* InGaZnO$_4$ in a low-density amorphous state at 5.24 g/cm³, O atom (neighbours Ga at 1.83 Å (which has 4 O), Zn at 1.88 Å (3 O), Zn at 1.90 Å (3 O); 3.32 Å from the defect) at an O vacancy holding one H (charge +1; as H on metal; the missing O was bonded to 1 In and 2 Zn; nearest metals Zn at 1.8 Å, In at 2.2 Å, Zn at 2.9 Å, Ga at 3.1 Å and Ga at 3.2 Å): LAK on r²SCAN geometries (remark: such values missed their lab check; a learned potential made the glass) C_Q (e²qQ/h) of ¹⁷O 5.00 MHz, quadrupolar asymmetry parameter η$_Q$ 0.16
* amorphous multicomponent oxide with In, Ga and Zn cations in a mole ratio of 2:1:1, O atom (bonded to 1 In, 1 Ga and 2 Zn; 3.26 Å from the defect) at an O vacancy (charge 0; the missing O was bonded to 2 In and 2 Zn; nearest metals Zn at 1.6 Å, In at 1.9 Å, In at 2.2 Å, Zn at 2.4 Å and In at 3.5 Å): DFT (r2SCAN) (remark: such values missed their lab check; a learned potential made the glass) C_Q (e²qQ/h) of ¹⁷O -1.42 MHz, quadrupolar asymmetry parameter η$_Q$ 0.36
* amorphous multicomponent oxide with In, Ga and Zn cations in a mole ratio of 1:2:1, O atom (bonded to 1 In, 2 Ga and 1 Zn at 1.91 to 2.28 Å), defect-free, melt-quenched sample 1: DFT (r2SCAN) (remark: such values missed their lab check; a learned potential made the glass) C_Q (e²qQ/h) of ¹⁷O 2.20 MHz, quadrupolar asymmetry parameter η$_Q$ 0.66